Ni2HfGe2 (nickel hafnium germanide) (I4/mmm, tetragonal) by SCAN => enthalpy of formation -0.54 eV per atom
In3AlGa2P5Bi (Cm, monoclinic) by optB86b-vdW (remark: doubtful: it includes the strain energy of another functional's geometry) => enthalpy of formation -0.21 eV per atom